compound; space group; case; theory; remark; result
Pd-Al compound Pd3Al; I4/mmm, No. 139; -; EAM (force field); "doubtful: it relaxed to a cell whose proportions differ from the given one's by over 8%; without LO-TO splitting"; highest-frequency Γ mode without LO–TO splitting 278 1/cm
platinum vanadium sulfide (PtV2S6); C2/m, No. 12; +1% uniaxial strain along [010]; HSE06+D3(BJ); -; computed band gap 0.0 eV
RbTiBr3; P63/mmc; -2.4% biaxial strain in the (11-20) plane, other dimensions held; HSE06; doubtful: the k-mesh, or the interpolation on it, may be too coarse; largest single-site spin moment (m_max) 0.755 Bohr magnetons
barium bismuth selenide (Ba6Bi3Se2); I4/mmm, No. 139; -; BEEF-vdW; -; density of electronic states g(E) within roughly 0.4 eV on either side of the Fermi level 0.407 states/eV per atom